First-principles data

DFT-PBEsol run on hydroxylated α-cristobalite SiO2(101) (single silanols, 4.9 OH/nm²), band of the Si-O stretch of OH bonded to Si (mixed with the motion of the slab's own bonds; the higher in wavenumber of 2 such; one mode per cell) at the reacting site after the step Mg-O-H* + HfCl4 → Mg-O-HfCl3* + HCl (earlier: MgCp2 binds at O-H and loses Cp as CpH, then H2O replaces the grafted group's Cp with OH, releasing CpH), cell area 1.6 nm² (remark: such values missed their lab check in r2SCAN+rVV10; the product may have lower forms) finished: harmonic wavenumber = 973 cm-1